DFT results

formula & space group & case & theory & remark & result & measured \\
\hline
Mg3Au & P-3c1, No. 165 & (0001) facet, 12.9-Å-thick slab & PBE & - & near-Fermi-level density of states (DOS, window half-width ≈ 0.2 eV) 0.334 states/eV per atom & - \\
Mo2SSe3 & Cm, No. 8 & nanosheet, 3 layers thick & LDA & doubtful & ionisation energy 4.9 eV & - \\
CdI2-type stannic selenide & - & nanosheet, 4 layers thick & LDA & - & electron affinity χ 5.5 eV & SnSe2 (P-3m1): electron affinity = 5.18 eV (n-type) \\
bcc elemental tantalum & - & (110) facet, 16.3-Å-thick slab & PBEsol & - & γ_surf 2.6 J m⁻² & Ta (bcc, Im-3m): mean surface energy = 2.9 J/m² (best value, extrapolated to 0 K) \\
GeSi2N4 & R3m & O substituting for N (site 3 of 4), 1 in 16 & r2SCAN & - & ΔE_sub -0.1 eV & - \\
In2SeS & R3m, No. 160 & nanosheet, 2 layers thick & r2SCAN+rVV10 & doubtful & electron affinity χ 4.7 eV & - \\
delta-hafnium(III) nitride & - & (001) facet, 13.5-Å-thick slab & SevenNet-l3i5 (machine-learned potential) & - & γ_surf 1.4 J m⁻² & - \\
MgZnO2 & Pmc21, No. 26 & (010) facet, 16.8-Å-thick slab & PBEsol & - & electron affinity χ 3.5 eV & - \\
Cu4InGaAl2O8 & P2/m, No. 10 & - & PBE+D3(BJ) & - & theoretical band gap Eg 1.1 eV & - \\
In3GaAs2Sb2 & P-4m2, No. 115 & neutral Ga-on-In antisite (next to 4 As), supercell size: 32 atoms & PBE & - & theoretical HOMO-LUMO energy gap ΔEHL 0.000 eV & - \\
alpha-quartz silicon(IV) oxide & P3221, No. 154 & (0001) facet, 5.5-Å-thick slab & PBEsol & - & γ_surf 2.4 J m⁻² & SiO2 (quartz, P3121): mean surface energy = 0.78 J/m² (powder) \\
LuCoTeSe & P3m1, No. 156 & (11-20) facet, 3.7-Å-thick slab & revPBE & doubtful: it includes the strain energy of another functional's geometry & γ_surf 0.3 J m⁻² & - \\